1. amorphous In-Ga oxide (In:Ga = 2:1), In atom (bonded to 5 O and 1 H; to 6 O without the defect; 1.97 Å from the defect) at an O vacancy holding one H (charge +1; as H on metal; the missing O was bonded to 4 In; nearest metals In at 2.2 Å, In at 2.2 Å, In at 2.5 Å, In at 2.6 Å and Ga at 3.6 Å): DFT-r2SCAN (remark: not checked against measurements; a learned potential made the glass; without the cell's charged background, about 0.2 eV higher per unit of positive charge; with the core hole its sign may differ) initial-state In 1s binding-energy shift (relative to its element's mean in the defect-free film) 0.03 eV, initial-state In 1s binding-energy shift (relative to the same atom without the defect) 0.31 eV
2. amorphous In-Ga-Zn oxide (In:Ga:Zn = 3:2:1), O atom (bonded to 2 In and 1 Ga; 3.30 Å from the defect) at an O vacancy holding two H (charge 0; as two H on metals; the missing O was bonded to 1 In, 1 Ga and 1 Zn; nearest metals Ga at 1.8 Å, Zn at 1.9 Å, In at 2.2 Å, Ga at 3.2 Å and Ga at 3.5 Å): LAK on r2SCAN geometries (remark: such values missed their lab check; a learned potential made the glass; the sign means little, as η is near 1) quadrupole coupling C_Q of ¹⁷O -3.96 MHz
3. the reaction SiBrCH3* → SiCH3* + Br* on Si/Ti-terminated C54-TiSi2(131) (axes a < b < c): harmonic transition-state theory on optB88-vdW//rev-vdW-DF2 (remark: the same calculation in rev-vdW-DF2 missed its lab check on barriers) log10 of the forward rate constant in s⁻¹ (200 °C) 11.8, log10 of the forward rate constant in s⁻¹ (300 °C) 11.9, log10 of the forward rate constant in s⁻¹ (400 °C) 11.9, log10 of the backward rate constant in s⁻¹ (300 °C, per site at unit coverages) 3.2
4. hydroxylated monoclinic HfO₂(1̄11), with 2.3 terminal OH, 2.3 bridging OH and 2.3 H₂O per nm², reaction O-H* + Hf(NMe2)4 → O-Hf(NMe2)3* + HNMe2 (first ligand exchange), A_cell = 1.31 nm²: RPBE//r2SCAN+rVV10 (remark: not checked against measurements) reaction energy (from the separated reactants to the separated products) 0.79 eV, reaction energy (from the separated reactants to the separated products, at the best site found) -0.31 eV, reaction energy (from the separated reactants to the adsorbed products, before desorption) 1.64 eV, desorption energy of the gaseous product -0.85 eV
5. alpha-cristobalite SiO₂ (101) surface carrying 4.9 × 10¹⁴ single silanols/cm², band of the O-H stretch of hydrogen-bonded OH bonded to Ge (mixed with the O-H stretch of hydrogen-bonded OH bonded to Si; the lower in wavenumber of 2 such; one mode per cell) at the reacting site before the step Ge-O-H* + Hf(NMe2)4 → Ge-O-Hf(NMe2)3* + HNMe2 (earlier: GeCl4 binds at O-H and loses Cl as HCl, then H2O replaces the grafted group's Cl with OH, releasing HCl (three times)), 1.6 nm² per periodic cell: r2SCAN+rVV10 (remark: such values missed their lab check in r2SCAN+rVV10) harmonic wavenumber 3361 cm-1, harmonic wavenumber with D in place of H 2451 cm-1
6. carborundum (P6₃mc), hexagonal wurtzite, tensile loading parallel to [21̄1̄0], cell otherwise free to deform: DFT-PBEsol true tensile stress (at 30% tensile strain) 57.8 GPa
7. monoclinic ZrO2 (P21/c), Ta on Zr's site next to a vacancy of O, charge 0, spin 1/2, on the O site with 4 Zr at a mean 2.21 Å, about C1 symmetry, nucleus: Zr with 6 O at 2.04 to 2.31 Å, 3.32 Å from the atom with the most spin: DFT-HSE06 (remark: hardly checked against measurements for such a metal; the isotropic part is numerically unsure by about 3 MHz; the isotropic part lacks core polarization) principal ⁹¹Zr hyperfine value (smallest in size) 5.62 MHz, principal ⁹¹Zr hyperfine value (middle in size) 7.25 MHz, principal ⁹¹Zr hyperfine value (largest in size) 12.9 MHz
8. CoSi₂(111) (bare, Si-Co-Si termination), Ti atom (in Br3Ti; bonded to 3 Br, and to 4 Si and 3 Co of the surface) of reacted TiBr4 (split into Br3Ti (on Co and Si) and Br (on Co and Si)), surface coverage 0.91 nm⁻²: RPBE ΔSCF on r2SCAN+rVV10 geometries (remark: its lab check passed, but had no case like this; its calibration, in a metal, may not carry over; other products may be lower; less sure for a transition metal in a compound) core-level Ti 2p3/2 binding energy (from the Fermi level, calibrated to one measured line) 454.65 eV
9. amorphous ternary oxide containing gallium and zinc in a mole ratio of 1 to 2, O atom (bonded to 4 Zn at 1.86 to 2.08 Å), melt-quench model no. 6, without defects: r2SCAN with semicore states (remark: such values missed their lab check; a learned potential made the glass) quadrupole coupling C_Q of ¹⁷O 3.45 MHz
10. clean W(110), surface W atom (bonded to 10 W, and to Si and I of the adsorbate; 0.1 Å above the adsorbate-free surface's top heavy atom; one of 2 alike) beside intact adsorbed SiH2I2, surface coverage 0.88 nm⁻²: r2SCAN ΔSCF on r2SCAN+rVV10 geometries (remark: its lab check passed, but had no case like this; at best metastable, as a reacted form is lower) core-level W 4f7/2 binding energy (from the Fermi level, calibrated to one measured line) 31.25 eV, core-level W 4f7/2 binding-energy shift (relative to the substrate's own line) -0.15 eV, initial-state part of the W 4f7/2 shift (relative to the substrate's own line) 0.03 eV, final-state (screening) part of the W 4f7/2 shift (relative to the substrate's own line) -0.18 eV
11. hydroxylated α-Al₂O₃(0001) slab carrying 15.3 bridging OH groups per square nanometer of surface, W atom (bonded to O and 4 Cl, and to O of the surface) of intact adsorbed WOCl4, surface coverage 0.73 nm⁻²: r2SCAN+rVV10 (remark: a bond of the surface opens) bond length W-O 1.70 Å, shortest bond length W-Cl 2.29 Å, longest bond length W-Cl 2.46 Å, bond length W-O (to the surface) 2.01 Å, height above the adsorbate-free surface's top heavy atom 2.7 Å
12. wurtzite AlN (P63mc), B on Al's site next to a vacancy of N, charge 0, spin 1/2, about Cs symmetry, nucleus: Al with 4 N at 1.88 to 1.91 Å, 2.87 Å from the atom with the most spin, mean of 2 alike, the higher in isotropic coupling's size of 2 such: PBEsol on HSE06 geometries (remark: the isotropic part lacks core polarization) isotropic ²⁷Al hyperfine coupling a 40.0 MHz, axial ²⁷Al hyperfine coupling b (A∥ = a + 2b) 1.88 MHz
13. wurtzite GaN (P63mc), Mg on Ga's site next to Si on Ga's site, charge 0, C1 symmetry, local vibrational mode: the 8th highest of 9, in a phonon gap: DFT-r2SCAN (remark: its lab check passed, but had no case like this) isotope shift of the harmonic wavenumber (³⁰Si in place of ²⁸Si at the defect's Si) -5.8 cm-1
14. hydrogenated amorphous silicon carbide (a-SiC:H, 42 at.% H, Si₄₀C₄₄H₆₀ cell), reaction Si-Si + H2S → Si-SH + H-Si of one molecule with one Si-Si bond, at one 2.39 Å bond picked for a low product, with the attacked Si bonded to 2 C and 2 Si, and the leaving Si to 1 H, 2 C and 1 Si at angles of 98°, 116° and 116° to the bond, in the product: r2SCAN+rVV10 (remark: the glass is a bond-switching model) Bader charge of the attacked Si 1.98 e, Bader charge of the leaving Si 2.72 e, Bader charge of the molecule's S -0.63 e, Bader charge of the transferred H -0.68 e
15. amorphous In-Ga-Zn oxide (In:Ga:Zn = 2:3:1), Ga atom (bonded to 4 O; 3.42 Å from the defect) at an O vacancy (charge 0; the missing O was bonded to 2 Ga and 1 Zn; nearest metals Ga at 1.6 Å, Ga at 1.7 Å, Zn at 2.7 Å, Ga at 3.4 Å and Zn at 3.5 Å): DFT-r2SCAN (remark: such values missed their lab check; a learned potential made the glass) quadrupole coupling C_Q of ⁷¹Ga 10.0 MHz, field-gradient asymmetry η 0.51
16. one N atom on free-standing monolayer h-BN with a divacancy, at the landing position: r2SCAN+rVV10 (remark: bonds of the sheet break open) size of the largest atomic moment that opposes the main one (in its PAW sphere) 0.54 μB, size of the largest atomic moment (in its PAW sphere) 0.61 μB